Relaxed structures from a DFT study of interstitial C near the interface of Al2O3 on 4H-SiC(0001)

They can include metastable forms and reference structures, such as a clean host or a free molecule. Learned potentials proposed many of the starting structures, and made any amorphous part.

A periodic cell (Al50C76H4O81Si75, charge +2), relaxed in r2SCAN:
286
Lattice="11.0974 0 0 -0.4268 11.0892 0 0.2194 0.2714 24.2736" pbc="T T T"
C 8.175 0.768 0.117
C 10.321 3.047 0.206
C 7.311 3.718 0.207
C 4.279 4.41 0.164
C 6.48 6.628 0.218
C 0.434 8.178 0.202
C 5.583 9.6 0.175
C 0.052 0.056 0.287
C 5.17 1.484 0.303
C 3.424 7.481 0.259
C 8.673 8.884 0.253
C 2.582 10.446 0.281
C 2.211 2.306 0.365
C 1.287 5.203 0.362
C 9.454 5.949 0.418
Si 4.734 6.16 0.747
Si 6.482 0.235 0.792
Si 8.602 2.489 0.776
Si 5.604 3.238 0.822
Si 1.699 6.984 0.848
Si 6.886 8.371 0.779
Si 8.994 10.652 0.846
Si 0.454 1.806 0.862
Si 7.725 5.42 0.887
Si 3.919 9.175 0.886
Si 0.868 9.864 0.876
Si 3.488 1.041 0.97
Si 2.636 4.025 0.984
Si 10.7 4.707 1.032
Si 9.909 7.668 0.974
C 6.465 0.263 2.719
C 8.595 2.485 2.715
C 5.598 3.232 2.736
C 4.728 6.194 2.695
C 6.9 8.407 2.707
C 3.469 1.023 2.818
C 0.487 1.763 2.762
C 2.618 3.992 2.833
C 7.725 5.439 2.78
C 1.746 6.933 2.763
C 9.876 7.673 2.834
C 3.885 9.168 2.768
C 0.909 9.888 2.772
C 9.017 10.633 2.752
C 10.715 4.704 2.869
Si 6.887 1.994 3.348
Si 5.181 7.914 3.344
Si 1.753 0.519 3.401
Si 9.865 1.268 3.377
Si 3.91 2.753 3.415
Si 0.914 3.468 3.424
Si 8.99 4.197 3.402
Si 6.005 4.96 3.359
Si 3.041 5.726 3.398
Si 0.057 6.445 3.435
Si 8.153 7.173 3.385
Si 2.183 8.655 3.397
Si 10.294 9.407 3.403
Si 7.311 10.129 3.366
Si 4.34 10.875 3.397
C 1.758 0.51 5.298
C 9.867 1.265 5.29
C 6.879 1.994 5.269
C 3.901 2.738 5.306
C 0.925 3.454 5.299
C 9.002 4.206 5.296
C 5.999 4.957 5.265
C 3.036 5.707 5.304
C 0.054 6.434 5.321
C 8.151 7.176 5.289
C 5.175 7.913 5.268
C 2.186 8.648 5.3
C 10.294 9.403 5.304
C 7.307 10.127 5.279
C 4.324 10.868 5.293
Si 6.455 0.269 5.902
Si 3.468 1.008 5.909
Si 0.483 1.736 5.913
Si 8.575 2.486 5.908
Si 5.606 3.231 5.901
Si 2.624 3.971 5.914
Si 10.74 4.68 5.861
Si 7.701 5.443 5.857
Si 4.742 6.197 5.909
Si 1.759 6.931 5.933
Si 9.862 7.678 5.895
Si 6.874 8.409 5.909
Si 3.896 9.143 5.91
Si 0.909 9.877 5.922
Si 9.007 10.63 5.91
C 10.757 4.654 7.74
C 6.445 0.266 7.799
C 3.465 1.008 7.8
C 0.491 1.728 7.808
C 8.571 2.491 7.819
C 5.605 3.236 7.803
C 2.62 3.965 7.81
C 7.696 5.441 7.754
C 4.743 6.195 7.816
C 1.749 6.919 7.838
C 9.853 7.654 7.815
C 6.873 8.408 7.822
C 3.888 9.142 7.815
C 0.905 9.86 7.82
C 9.008 10.626 7.809
Si 9.439 5.875 8.148
Si 8.134 0.761 8.435
Si 5.173 1.507 8.418
Si 2.2 2.239 8.433
Si 10.296 2.936 8.406
Si 7.295 3.741 8.437
Si 4.324 4.464 8.432
Si 1.34 5.184 8.424
Si 6.447 6.685 8.437
Si 8.575 8.91 8.448
Si 2.613 10.38 8.442
Si 10.728 11.092 8.429
Si 3.457 7.425 8.453
Si 0.462 8.142 8.462
Si 5.588 9.638 8.457
C 9.47 5.501 9.972
C 8.096 0.793 10.337
C 5.174 1.53 10.294
C 10.289 2.866 10.316
C 4.32 4.47 10.337
C 2.625 10.408 10.347
C 10.735 11.073 10.323
C 2.209 2.252 10.35
C 7.3 3.788 10.388
C 1.321 5.171 10.352
C 6.434 6.708 10.352
C 3.421 7.428 10.361
C 0.472 8.165 10.387
C 8.545 9.003 10.352
C 5.572 9.639 10.368
C 9.342 6.437 10.775
Si 0.519 1.68 10.912
Si 8.538 2.487 10.926
Si 8.986 10.73 10.941
Si 6.391 0.279 10.992
Si 3.498 1.041 10.964
Si 5.578 3.225 10.96
Si 2.637 3.966 10.962
Si 10.829 4.478 10.964
Si 4.706 6.206 10.952
Si 1.726 6.898 11.005
Si 6.848 8.441 11.02
Si 3.869 9.15 10.98
Si 0.953 9.893 10.975
Si 7.512 5.475 11.174
Si 9.898 8.088 11.187
H 0.543 1.676 12.386
H 4.715 6.177 12.444
O 10.491 4.74 12.473
O 6.18 0.322 12.615
O 3.624 1.122 12.633
O 8.42 2.471 12.578
O 5.568 3.183 12.619
O 2.73 4.005 12.638
O 6.897 8.303 12.615
O 3.756 9.244 12.629
O 0.936 9.707 12.609
O 9.076 10.825 12.572
O 7.961 5.71 12.71
O 1.808 6.857 12.658
O 9.748 8.09 12.804
Al 4.267 10.821 13.509
Al 3.859 2.827 13.658
Al 9.335 4.17 13.697
Al 8.083 7.6 13.68
Al 2.008 8.54 13.718
Al 9.56 1.146 13.771
Al 6.864 2.408 13.797
Al 10.15 9.572 13.864
Al 2.556 5.469 13.956
O 10.351 2.715 14.101
O 10.962 0.171 14.422
O 7.962 1.09 14.623
O 7.728 3.827 14.599
O 2.738 10.209 14.612
O 5.118 1.938 14.652
O 3.909 4.41 14.744
O 2.879 7.146 14.736
O 8.614 9.084 14.712
O 2.127 1.84 14.771
O 0.463 8.849 14.828
O 1.242 4.637 14.949
Al 1.162 11.183 14.902
Al 0.725 2.892 15.045
O 9.754 5.318 15.031
O 5.199 10.448 15.14
O 7.628 6.901 15.275
Al 7.92 5.196 15.759
Al 6.712 11.205 15.795
Al 0.119 5.566 15.999
Al 3.863 9.65 16.096
Al 4.78 1.434 16.297
Al 8.128 8.465 16.319
Al 4.454 4.453 16.427
Al 2.849 7.216 16.505
O 10.992 2.443 16.599
O 0.983 6.949 16.638
O 0.639 10.814 16.626
Al 0.393 8.674 16.663
O 6.261 4.443 16.755
O 4.544 8.033 16.844
O 6.442 1.438 16.895
O 2.331 8.946 16.858
O 7.361 10.069 16.958
O 3.508 11.168 17.028
O 4.09 2.836 17.157
O 9.712 8.517 17.168
O 8.918 5.117 17.308
O 3.261 5.583 17.266
Al 0.263 1.052 17.635
O 0.364 4.749 17.639
Al 6.88 2.999 17.71
Al 10.066 3.611 17.746
O 7.294 7.479 17.745
Al 1.951 10.523 17.865
O 8.563 2.677 18.109
Al 5.624 7.801 18.244
O 1.901 1.183 18.403
Al 1.897 5.212 18.427
Al 8.656 6.512 18.381
Al 3.336 2.187 18.619
O 0.591 9.111 18.602
O 9.689 11.236 18.554
Al 7.109 10.342 18.732
O 5.538 9.506 18.914
Al 9.909 9.135 19.002
O 10.715 2.573 19.16
O 2.417 3.617 19.225
Al 9.17 1.476 19.402
O 6.172 3.485 19.357
O 9.835 7.275 19.432
O 2.683 10.058 19.371
O 4.638 1.209 19.474
O 5.361 6.475 19.53
O 7.388 0.851 19.562
O 8.186 9.321 19.624
O 1.698 6.477 19.686
Al 4.304 10.489 19.699
O 8.146 5.52 19.762
Al 1.791 8.45 19.826
Al 6.481 5.139 19.955
Al 1.056 2.843 20.105
Al 5.949 2.064 20.456
O 3.41 8.173 20.575
Al 9.444 6.298 20.928
O 10.212 9.72 20.939
O 1.535 1.375 21.048
Al 4.417 6.915 21.079
O 9.641 1.202 21.196
O 0.665 4.188 21.158
Al 1.501 5.822 21.426
Al 8.526 9.189 21.414
Al 11.17 0.277 21.482
O 1.373 9.082 21.515
O 4.52 10.357 21.458
O 4.435 2.565 21.595
O 3.417 5.484 21.6
O 11.026 6.846 21.743
O 8.284 7.4 21.709
O 7.218 2.348 21.795
O 6.452 5.153 21.786
O 5.735 7.896 21.86
O 9.253 4.692 22.011
Al 3.03 9.338 22.039
O 7.285 10.375 21.964
Al 3.008 1.436 22.122
Al 8.279 0.955 22.376
Al 7.664 3.963 22.517
Al 0.004 8.523 22.529
Al 5.77 9.614 22.483
Al 3.941 4.069 22.602
Al 6.887 6.792 22.564
Al 10.845 4.183 22.715
O 2.745 10.953 23.035
O 0.378 0.311 23.138
O 3.508 8.016 23.102
O 9.374 9.136 23.114
O 2.611 2.81 23.167
O 1.229 5.232 23.207
H 5.365 1.745 23.483
H 9.726 6.27 23.604

A periodic cell (Al50C76H4O81Si75, charge +2), relaxed in r2SCAN:
286
Lattice="11.0974 0 0 -0.4268 11.0892 0 0.2194 0.2714 24.2736" pbc="T T T"
C 8.155 0.773 0.113
C 10.301 3.051 0.207
C 7.29 3.721 0.205
C 4.256 4.412 0.164
C 6.459 6.631 0.215
C 0.417 8.185 0.196
C 8.656 8.892 0.247
C 5.564 9.604 0.168
C 0.035 0.066 0.287
C 5.148 1.488 0.296
C 3.406 7.482 0.252
C 2.564 10.449 0.275
C 2.19 2.309 0.361
C 1.267 5.208 0.362
C 9.435 5.954 0.413
Si 4.714 6.161 0.741
Si 6.46 0.24 0.782
Si 8.581 2.494 0.774
Si 5.581 3.241 0.818
Si 1.678 6.989 0.843
Si 6.867 8.375 0.769
Si 8.976 10.658 0.84
Si 0.434 1.814 0.867
Si 7.705 5.423 0.882
Si 3.898 9.178 0.877
Si 0.848 9.871 0.873
Si 3.466 1.044 0.966
Si 2.612 4.027 0.983
Si 10.679 4.713 1.031
Si 9.891 7.674 0.966
C 6.437 0.267 2.708
C 8.57 2.488 2.709
C 5.569 3.234 2.73
C 4.701 6.195 2.686
C 6.876 8.411 2.695
C 8.994 10.638 2.742
C 3.441 1.026 2.813
C 0.462 1.773 2.767
C 2.584 3.993 2.832
C 7.702 5.441 2.771
C 1.718 6.938 2.758
C 9.853 7.678 2.825
C 3.858 9.172 2.758
C 0.883 9.895 2.769
C 10.688 4.711 2.864
Si 6.861 1.995 3.337
Si 5.982 4.962 3.348
Si 5.154 7.917 3.325
Si 7.286 10.136 3.349
Si 1.723 0.527 3.402
Si 9.839 1.271 3.372
Si 3.877 2.756 3.409
Si 0.875 3.48 3.439
Si 8.967 4.2 3.399
Si 3.009 5.727 3.384
Si 0.027 6.447 3.436
Si 8.131 7.176 3.372
Si 2.154 8.66 3.389
Si 10.268 9.41 3.4
Si 4.313 10.879 3.388
C 5.142 7.914 5.248
C 1.722 0.52 5.3
C 9.837 1.265 5.279
C 6.846 1.993 5.255
C 3.857 2.74 5.297
C 0.868 3.475 5.323
C 8.975 4.204 5.285
C 5.977 4.958 5.252
C 2.997 5.705 5.285
C 0.017 6.438 5.323
C 8.124 7.179 5.267
C 2.153 8.652 5.293
C 10.263 9.403 5.298
C 7.278 10.135 5.257
C 4.292 10.873 5.287
Si 7.697 5.445 5.846
Si 6.426 0.27 5.89
Si 3.431 1.012 5.907
Si 0.441 1.749 5.921
Si 8.547 2.483 5.893
Si 5.569 3.228 5.872
Si 2.573 3.974 5.907
Si 10.676 4.708 5.923
Si 4.703 6.189 5.861
Si 1.723 6.93 5.917
Si 9.827 7.675 5.905
Si 6.85 8.417 5.862
Si 3.864 9.146 5.889
Si 0.873 9.882 5.917
Si 8.978 10.633 5.899
C 7.697 5.441 7.716
C 6.415 0.257 7.795
C 3.427 1.007 7.804
C 0.439 1.746 7.817
C 8.536 2.484 7.787
C 5.564 3.222 7.765
C 2.559 3.965 7.807
C 10.665 4.709 7.822
C 4.694 6.18 7.775
C 1.715 6.913 7.818
C 9.82 7.669 7.802
C 6.847 8.414 7.764
C 3.858 9.143 7.804
C 0.872 9.865 7.816
C 8.971 10.634 7.8
Si 6.437 6.669 8.271
Si 8.108 0.769 8.431
Si 5.141 1.497 8.406
Si 2.149 2.237 8.438
Si 10.239 2.973 8.428
Si 7.265 3.741 8.37
Si 4.272 4.424 8.365
Si 9.364 5.948 8.416
Si 3.411 7.427 8.39
Si 0.429 8.136 8.441
Si 8.554 8.911 8.411
Si 5.568 9.622 8.426
Si 2.574 10.377 8.441
Si 10.69 11.102 8.427
Si 1.273 5.19 8.45
C 6.514 6.566 10.148
C 8.082 0.802 10.346
C 5.162 1.515 10.287
C 10.223 2.962 10.319
C 7.276 3.907 10.272
C 4.259 4.421 10.308
C 9.175 5.918 10.333
C 0.421 8.088 10.347
C 8.55 8.932 10.325
C 10.699 11.084 10.317
C 2.162 2.244 10.358
C 1.234 5.175 10.367
C 3.435 7.397 10.35
C 5.581 9.567 10.373
C 2.587 10.37 10.355
Si 4.744 6.142 10.514
C 7.63 5.442 10.639
Si 6.896 8.326 10.846
Si 0.434 1.734 10.904
Si 8.499 2.56 10.903
Si 5.598 3.235 10.923
Si 0.868 9.832 10.944
Si 8.973 10.677 10.926
Si 6.39 0.255 10.977
Si 3.461 1.03 10.959
Si 2.538 3.968 10.967
Si 10.564 4.696 10.96
Si 1.698 6.861 10.987
Si 9.781 7.666 10.983
Si 3.856 9.128 10.975
Si 7.053 5.968 12.278
H 0.468 1.698 12.376
O 10.527 4.697 12.545
H 5.611 5.628 12.534
O 7.055 7.684 12.456
O 6.164 0.235 12.593
O 3.617 1.11 12.627
O 8.362 2.563 12.56
O 5.589 3.165 12.593
O 2.749 4.013 12.637
O 1.853 6.845 12.642
O 9.778 7.917 12.645
O 3.752 9.198 12.626
O 0.873 9.636 12.587
O 9.078 10.751 12.563
O 8.23 5.717 13.319
Al 4.251 10.809 13.503
Al 3.876 2.817 13.642
Al 2.021 8.486 13.707
Al 10.298 9.509 13.697
Al 9.609 1.056 13.783
Al 6.905 2.407 13.806
Al 9.368 4.142 13.763
Al 8.438 7.487 13.844
Al 2.556 5.44 13.963
O 10.345 2.642 14.124
O 10.616 11.198 14.356
O 7.978 1.026 14.573
O 5.128 1.911 14.63
O 2.737 10.203 14.589
O 7.751 3.733 14.736
O 3.948 4.408 14.732
O 2.907 7.11 14.739
O 8.778 9.029 14.669
O 2.153 1.857 14.775
O 0.491 8.734 14.795
Al 1.206 11.212 14.908
Al 0.726 2.882 15.047
O 1.282 4.613 14.977
O 5.212 10.412 15.121
O 9.826 5.201 15.183
O 7.74 6.941 15.427
Al 7.97 5.177 15.821
Al 6.699 11.217 15.784
Al 0.2 5.533 16.063
Al 3.878 9.645 16.093
Al 4.774 1.452 16.289
Al 8.186 8.502 16.346
Al 4.463 4.457 16.434
Al 2.875 7.209 16.512
O 11.016 2.441 16.61
Al 0.417 8.667 16.64
O 0.653 10.805 16.606
O 1.024 6.939 16.682
O 6.254 4.463 16.782
O 4.558 8.027 16.849
O 2.347 8.946 16.836
O 6.442 1.448 16.873
O 7.393 10.089 16.929
O 3.514 11.17 17.001
O 4.083 2.84 17.153
O 9.755 8.556 17.18
O 3.276 5.576 17.278
O 8.888 5.095 17.402
Al 0.279 1.046 17.637
Al 6.897 3.006 17.703
O 0.387 4.736 17.688
Al 10.07 3.609 17.757
O 7.31 7.533 17.811
Al 1.961 10.516 17.859
O 8.575 2.647 18.093
Al 5.629 7.805 18.263
O 1.916 1.175 18.39
Al 8.634 6.518 18.426
Al 1.922 5.216 18.459
Al 3.34 2.189 18.623
O 0.62 9.119 18.602
O 9.713 11.231 18.558
Al 7.125 10.343 18.72
O 5.549 9.522 18.9
Al 9.935 9.145 19.008
O 10.717 2.569 19.168
O 2.431 3.614 19.244
Al 9.178 1.468 19.4
O 6.184 3.486 19.355
O 9.838 7.283 19.444
O 2.706 10.062 19.359
O 4.649 1.214 19.463
O 5.346 6.474 19.537
O 7.394 0.849 19.551
O 8.209 9.347 19.628
O 1.71 6.487 19.703
Al 4.32 10.498 19.699
O 8.126 5.545 19.812
Al 1.808 8.456 19.826
Al 6.466 5.14 19.965
Al 1.053 2.854 20.113
Al 5.951 2.068 20.453
O 3.428 8.188 20.569
Al 9.441 6.311 20.947
O 10.227 9.723 20.95
O 1.534 1.377 21.039
Al 4.409 6.918 21.092
O 9.637 1.2 21.197
O 0.655 4.198 21.159
Al 1.492 5.831 21.439
Al 8.529 9.203 21.416
Al 11.169 0.287 21.485
O 1.383 9.082 21.51
O 4.523 10.37 21.457
O 4.427 2.568 21.59
O 3.407 5.488 21.606
O 8.284 7.418 21.727
O 7.214 2.353 21.791
O 6.429 5.155 21.796
O 11.023 6.856 21.752
O 5.733 7.904 21.856
O 9.244 4.699 22.021
Al 3.036 9.345 22.035
O 7.28 10.383 21.96
Al 3.001 1.439 22.121
Al 8.272 0.961 22.374
Al 7.652 3.969 22.518
Al 0.002 8.539 22.521
Al 5.77 9.62 22.479
Al 3.929 4.07 22.602
Al 6.88 6.798 22.564
Al 10.833 4.183 22.718
O 2.739 10.954 23.03
O 0.385 0.345 23.139
O 3.497 8.011 23.092
O 9.371 9.166 23.112
O 2.597 2.812 23.163
O 1.216 5.23 23.209
H 5.342 1.75 23.476
H 9.709 6.274 23.6

A periodic cell (Al50C76H4O81Si75, charge +2), relaxed in r2SCAN:
286
Lattice="11.0974 0 0 -0.4268 11.0892 0 0.2194 0.2714 24.2736" pbc="T T T"
C 8.167 0.796 0.118
C 10.311 3.076 0.213
C 7.304 3.744 0.211
C 4.271 4.435 0.169
C 6.473 6.653 0.222
C 0.427 8.204 0.198
C 5.576 9.626 0.173
C 0.045 0.088 0.286
C 5.167 1.515 0.301
C 3.419 7.506 0.266
C 8.665 8.912 0.254
C 2.577 10.472 0.276
C 2.202 2.332 0.363
C 1.279 5.229 0.364
C 9.447 5.976 0.418
Si 6.475 0.263 0.79
Si 8.594 2.518 0.782
Si 5.598 3.268 0.829
Si 4.729 6.184 0.752
Si 1.691 7.01 0.846
Si 6.88 8.398 0.778
Si 8.987 10.682 0.842
Si 0.445 1.84 0.866
Si 7.719 5.446 0.892
Si 3.914 9.203 0.883
Si 0.862 9.895 0.867
Si 3.484 1.071 0.962
Si 2.626 4.051 0.985
Si 10.691 4.736 1.037
Si 9.902 7.696 0.971
C 6.459 0.298 2.717
C 8.589 2.522 2.722
C 5.594 3.27 2.742
C 4.727 6.225 2.698
C 6.895 8.44 2.705
C 9.01 10.671 2.744
C 3.469 1.063 2.808
C 0.477 1.81 2.762
C 2.607 4.025 2.836
C 7.722 5.47 2.783
C 1.74 6.966 2.76
C 9.869 7.706 2.831
C 3.883 9.203 2.762
C 0.904 9.93 2.762
C 10.705 4.742 2.873
Si 5.176 7.947 3.341
Si 1.75 0.574 3.376
Si 9.858 1.304 3.378
Si 6.882 2.029 3.352
Si 3.906 2.793 3.414
Si 0.899 3.515 3.441
Si 8.985 4.234 3.42
Si 6.008 4.996 3.373
Si 3.039 5.759 3.39
Si 0.049 6.478 3.435
Si 8.146 7.204 3.384
Si 2.18 8.692 3.377
Si 10.285 9.445 3.386
Si 7.305 10.163 3.361
Si 4.335 10.911 3.392
C 1.759 0.592 5.258
C 9.861 1.303 5.29
C 6.874 2.032 5.27
C 3.898 2.788 5.304
C 0.902 3.521 5.326
C 8.998 4.247 5.316
C 6.011 5 5.282
C 3.04 5.743 5.294
C 0.047 6.476 5.322
C 8.141 7.211 5.286
C 5.169 7.95 5.264
C 2.182 8.694 5.277
C 10.289 9.447 5.279
C 7.302 10.164 5.272
C 4.319 10.908 5.289
Si 0.912 9.967 5.83
Si 6.453 0.307 5.898
Si 3.468 1.061 5.894
Si 0.472 1.796 5.91
Si 8.57 2.522 5.916
Si 5.607 3.274 5.905
Si 2.614 4.015 5.919
Si 10.709 4.746 5.93
Si 7.717 5.485 5.91
Si 4.744 6.233 5.911
Si 1.765 6.964 5.889
Si 9.844 7.714 5.87
Si 6.869 8.447 5.904
Si 3.893 9.18 5.897
Si 9.002 10.666 5.902
C 0.924 9.989 7.694
C 6.443 0.299 7.794
C 3.469 1.063 7.787
C 0.477 1.794 7.808
C 8.567 2.52 7.817
C 5.609 3.277 7.803
C 2.612 4.016 7.816
C 10.71 4.746 7.832
C 7.728 5.494 7.803
C 4.734 6.229 7.816
C 1.755 6.961 7.808
C 9.848 7.718 7.777
C 6.868 8.441 7.808
C 3.882 9.174 7.812
C 9.003 10.657 7.81
Si 0.48 8.267 8.122
Si 8.135 0.789 8.436
Si 5.181 1.549 8.411
Si 2.193 2.284 8.426
Si 10.274 3.006 8.429
Si 4.325 4.496 8.437
Si 1.323 5.223 8.449
Si 9.428 5.99 8.428
Si 6.447 6.714 8.441
Si 8.568 8.932 8.442
Si 5.589 9.668 8.447
Si 2.621 10.436 8.396
Si 10.718 11.157 8.392
Si 7.306 3.777 8.451
Si 3.456 7.453 8.452
C 0.543 8.499 9.953
C 8.119 0.758 10.338
C 5.185 1.545 10.289
C 2.201 2.252 10.343
C 10.258 2.972 10.32
C 4.324 4.473 10.345
C 9.416 5.953 10.314
C 6.446 6.704 10.327
C 2.637 10.431 10.322
C 10.714 11.124 10.309
C 7.31 3.775 10.381
C 1.322 5.129 10.374
C 3.427 7.421 10.383
C 8.564 8.905 10.354
C 5.562 9.65 10.355
Si 0.475 1.78 10.902
Si 8.545 2.479 10.915
Si 5.613 3.249 10.949
C 0.343 7.653 10.869
Si 8.985 10.638 10.939
Si 6.402 0.285 10.985
Si 3.515 1.073 10.954
Si 2.648 3.936 10.977
Si 10.661 4.687 10.961
Si 7.709 5.51 11.048
Si 4.775 6.194 10.958
Si 6.812 8.422 11.01
Si 3.872 9.155 10.983
Si 0.974 10.086 10.99
Si 1.92 6.663 11.151
Si 9.569 7.583 11.167
H 0.514 1.704 12.374
H 4.76 6.177 12.446
O 10.524 4.702 12.538
O 0.922 9.55 12.521
O 6.187 0.34 12.611
O 3.624 1.118 12.623
O 8.443 2.409 12.572
O 5.594 3.166 12.616
O 6.815 8.317 12.61
O 3.756 9.256 12.625
O 9.07 10.711 12.567
O 2.775 3.96 12.652
O 7.898 5.769 12.653
O 1.972 6.704 12.767
O 9.595 7.866 12.769
Al 4.27 10.828 13.508
Al 3.973 2.854 13.607
Al 7.951 7.456 13.646
Al 9.383 4.088 13.728
Al 9.574 1.052 13.764
Al 6.906 2.346 13.767
Al 2.027 8.494 13.774
Al 10.081 9.426 13.813
Al 2.604 5.417 14.034
O 10.367 2.617 14.125
O 10.533 11.123 14.373
O 7.972 1.021 14.618
O 5.123 1.885 14.635
O 7.747 3.772 14.582
O 2.689 10.157 14.601
O 8.566 8.978 14.682
O 2.085 1.757 14.846
O 3.96 4.38 14.761
O 2.917 7.13 14.808
O 0.427 8.718 14.781
Al 1.126 11.14 14.927
O 1.274 4.584 14.996
Al 0.727 2.844 15.081
O 9.767 5.226 15.081
O 5.173 10.407 15.129
O 7.58 6.812 15.287
Al 7.919 5.123 15.768
Al 6.693 11.16 15.79
Al 0.133 5.518 16.024
Al 3.842 9.613 16.095
Al 4.755 1.404 16.285
Al 8.106 8.4 16.301
Al 4.465 4.419 16.457
O 10.967 2.408 16.624
Al 2.851 7.191 16.562
Al 0.369 8.625 16.644
O 0.586 10.737 16.625
O 0.986 6.905 16.672
O 6.265 4.382 16.758
O 2.303 8.918 16.85
O 6.419 1.391 16.89
O 4.527 8.023 16.889
O 7.347 10.023 16.948
O 3.48 11.135 17.01
O 4.075 2.801 17.16
O 9.695 8.473 17.156
O 8.895 5.074 17.336
O 3.267 5.545 17.291
Al 0.236 1.002 17.63
Al 6.864 2.944 17.723
O 0.353 4.712 17.663
Al 10.046 3.582 17.762
O 7.282 7.449 17.752
Al 1.924 10.48 17.859
O 8.547 2.635 18.107
Al 5.624 7.79 18.268
O 1.876 1.136 18.379
Al 1.886 5.184 18.442
Al 8.642 6.48 18.388
Al 3.303 2.149 18.614
O 0.576 9.084 18.608
O 9.661 11.211 18.557
Al 7.107 10.326 18.724
O 5.538 9.494 18.927
Al 9.894 9.102 18.997
O 10.684 2.562 19.189
O 2.397 3.583 19.229
Al 9.153 1.456 19.412
O 6.16 3.467 19.362
O 9.823 7.253 19.431
O 2.683 10.028 19.355
O 4.615 1.195 19.477
O 5.351 6.462 19.542
O 7.37 0.833 19.563
O 8.177 9.303 19.626
O 1.694 6.463 19.688
Al 4.296 10.478 19.695
O 8.13 5.51 19.782
Al 1.779 8.438 19.833
Al 6.468 5.122 19.964
Al 1.027 2.844 20.12
Al 5.926 2.054 20.466
O 3.392 8.16 20.592
Al 9.434 6.296 20.935
O 10.205 9.71 20.945
O 1.527 1.37 21.037
Al 4.411 6.911 21.087
O 9.627 1.183 21.201
O 0.657 4.194 21.169
Al 1.498 5.825 21.431
Al 8.515 9.192 21.417
Al 11.162 0.27 21.484
O 1.365 9.101 21.516
O 4.509 10.353 21.453
O 4.427 2.566 21.599
O 3.41 5.483 21.605
O 11.022 6.855 21.74
O 8.283 7.403 21.722
O 7.209 2.35 21.796
O 6.436 5.152 21.796
O 5.73 7.898 21.86
O 9.245 4.698 22.019
Al 3.022 9.345 22.04
O 7.274 10.378 21.966
Al 2.991 1.448 22.122
Al 8.266 0.957 22.38
Al 7.656 3.966 22.521
Al -0.006 8.533 22.522
Al 5.759 9.617 22.483
Al 3.939 4.075 22.607
Al 6.881 6.795 22.569
Al 10.836 4.2 22.725
O 2.744 10.967 23.031
O 0.384 0.368 23.137
O 3.508 8.033 23.108
O 9.367 9.163 23.115
O 2.6 2.829 23.164
O 1.22 5.25 23.212
H 5.368 1.781 23.481
H 9.717 6.293 23.605
